Calculated properties

compound	space group	system	functional	valence band maximum below the vacuum level [eV]
SrZnPF	P4/nmm	(100) surface, 6.1 Å film	vdW-DF2	3.69